Simulation summary

According to PBEsol ΔSCF on r2SCAN+rVV10 geometries, a surface Hf atom (bonded to 5 F and O, and to N of the adsorbate; 0.1 Å below the adsorbate-free surface's top heavy atom) beside intact adsorbed SiMe3(NMe2) on fluorinated m-HfO2(-111) slab with 18.3 F atoms per nm² of surface (areal coverage of 0.76 per square nanometer) (remark: its lab check passed, but had no case like this; the surface is metastable, as it has a lower form; a bond of the surface opens; less sure for a transition metal in a compound) has a core-level Hf 4f7/2 binding-energy shift (relative to the substrate's own line) of 1.13 eV.